Task: estimate the r2SCAN result for an In atom (neighbours O at 2.06, 2.08 and 2.14 Å; H at 1.71 Å; nearest metal Zn at 3.16 Å; 1.71 Å from the defect) at interstitial H (charge -1; as H on metal; nearest metals In at 1.7 Å, Zn at 2.8 Å, Ga at 3.6 Å and Ga at 3.8 Å) in a-InGaZnO4 at a low density of 4.75 g/cm³ (remark: not checked against measurements; a learned potential made the glass; usually not the lowest form at this charge; without the cell's charged background, about 0.2 eV higher per unit of positive charge; with the core hole its sign may differ).
Answer: In 1s binding energy shift in the initial-state approximation, relative to the In mean in the pristine film -0.27 eV and initial-state ΔBE(In 1s) vs. the same atom without the defect -0.13 eV

Task: estimate the r2SCAN result for an In atom (bonded to 6 O; to 5 O without the defect; 2.63 Å from the defect) at interstitial H (charge -1; as a hydroxyl; nearest metals In at 2.4 Å, In at 2.6 Å, In at 2.6 Å, In at 2.9 Å and In at 3.0 Å) in amorphous In-Zn oxide (In:Zn = 5:1) (remark: not checked against measurements; a learned potential made the glass; it may ionize in a larger cell; metals trap two of the electrons, and in HSE06 such forms are almost never as stable as charge +1; includes a lasting rearrangement of the glass; without the cell's charged background, about 0.2 eV higher per unit of positive charge; with the core hole its sign may differ).
Answer: In 1s binding energy shift in the initial-state approximation, relative to the In mean in the pristine film -0.26 eV and initial-state ΔBE(In 1s) vs. the same atom without the defect -0.32 eV

Q: What does r2SCAN give for an In atom (bonded to 5 O; 3.83 Å from the defect) at an O vacancy holding one H (charge +1; as H on metal; the missing O was bonded to 1 In, 1 Ga and 1 Zn; nearest metals Ga at 1.8 Å, In at 2.1 Å, Zn at 2.4 Å, In at 3.2 Å and Zn at 3.3 Å) in amorphous In-Ga-Zn oxide (In:Ga:Zn = 4:2:3) (remark: not checked against measurements; a learned potential made the glass; without the cell's charged background, about 0.2 eV higher per unit of positive charge; with the core hole its sign may differ)?
A: The In 1s binding energy shift in the initial-state approximation, relative to the In mean in the pristine film is 0.42 eV and the initial-state ΔBE(In 1s) vs. the same atom without the defect is 0.24 eV.

Q: What does r2SCAN give for an In atom (bonded to 6 O; 2.80 Å from the defect) at an O vacancy holding one H (charge -1; as H on metal; the missing O was bonded to 3 In and 1 Ga; nearest metals Ga at 1.4 Å, In at 2.0 Å, In at 2.5 Å, In at 3.6 Å and Ga at 3.9 Å) in amorphous indium gallium zinc oxide with an atomic ratio of In:Ga:Zn = 3:1:1 (remark: not checked against measurements; a learned potential made the glass; metals trap two of the electrons, and in HSE06 such forms are almost never as stable as charge +1; without the cell's charged background, about 0.2 eV higher per unit of positive charge; with the core hole its sign may differ)?
A: The In 1s binding energy shift in the initial-state approximation, relative to the In mean in the pristine film is 0.02 eV and the initial-state ΔBE(In 1s) vs. the same atom without the defect is -0.17 eV.

Task: estimate the r2SCAN result for an In atom (bonded to 6 O; 3.69 Å from the defect) at interstitial H (charge +1; as a hydroxyl; nearest metals In at 2.6 Å, Ga at 2.8 Å, In at 2.8 Å, Ga at 3.0 Å and Ga at 3.0 Å) in amorphous indium gallium oxide with an atomic In:Ga ratio of 1:1 (remark: not checked against measurements; a learned potential made the glass; without the cell's charged background, about 0.2 eV higher per unit of positive charge; with the core hole its sign may differ).
Answer: In 1s binding energy shift in the initial-state approximation, relative to the In mean in the pristine film 0.26 eV and initial-state ΔBE(In 1s) vs. the same atom without the defect -0.03 eV

Q: What does r2SCAN give for an In atom (bonded to 5 O; to 4 O without the defect; 3.53 Å from the defect) at interstitial H (charge -1; as H on metal; nearest metals Ga at 1.5 Å, Ga at 2.6 Å, Ga at 2.9 Å, In at 2.9 Å and In at 3.3 Å) in amorphous indium gallium oxide with an atomic In:Ga ratio of 2:1 (remark: not checked against measurements; a learned potential made the glass; usually not the lowest form at this charge; includes a lasting rearrangement of the glass; without the cell's charged background, about 0.2 eV higher per unit of positive charge; with the core hole its sign may differ)?
A: The In 1s binding energy shift in the initial-state approximation, relative to the In mean in the pristine film is -0.27 eV and the initial-state ΔBE(In 1s) vs. the same atom without the defect is -0.35 eV.

Task: estimate the r2SCAN result for an In atom (bonded to 6 O and 1 H; to 6 O without the defect; 1.98 Å from the defect) at interstitial H (charge -1; as H on metal; nearest metals Zn at 1.6 Å, In at 2.0 Å, In at 2.4 Å, Zn at 2.8 Å and Ga at 3.7 Å) in amorphous indium gallium zinc oxide with an atomic ratio of In:Ga:Zn = 2:1:1 (remark: not checked against measurements; a learned potential made the glass; usually not the lowest form at this charge; includes a lasting rearrangement of the glass; without the cell's charged background, about 0.2 eV higher per unit of positive charge; with the core hole its sign may differ).
Answer: In 1s binding energy shift in the initial-state approximation, relative to the In mean in the pristine film 0.42 eV and initial-state ΔBE(In 1s) vs. the same atom without the defect 0.34 eV

Q: What does r2SCAN give for an In atom (bonded to 6 O; 2.91 Å from the defect) at interstitial H (charge +1; as a hydroxyl; nearest metals In at 2.3 Å, Zn at 2.5 Å, In at 2.6 Å, In at 2.6 Å and In at 2.9 Å) in amorphous In-Zn oxide (In:Zn = 1:1) (remark: not checked against measurements; a learned potential made the glass; without the cell's charged background, about 0.2 eV higher per unit of positive charge; with the core hole its sign may differ)?
A: The In 1s binding energy shift in the initial-state approximation, relative to the In mean in the pristine film is -0.33 eV and the initial-state ΔBE(In 1s) vs. the same atom without the defect is -0.07 eV.